Computed values

Calculations on Hf2TiVO8 (Pmm2) (-0.8% uniaxial strain along [010]) with PET-OMat-S (machine-learned potential) yield a cell volume per atom of 12.9 Å³ per atom.